Calculated properties

## Fe2Co2PtNi(110) slab [No. 123], 8.2 Å film
GGA-PBE results
remark: doubtful
near-Fermi-level density of states (DOS, window half-width ≈ 0.2 eV): 0.877 states/eV per atom
spin polarization near the Fermi level: -71.48 %